Simulation summary

Task: estimate the hybrid DFT (HSE06) result for FrRuF$_6$ [R$\bar{3}$m, No. 166].
Answer: computed band-gap energy 3.8 eV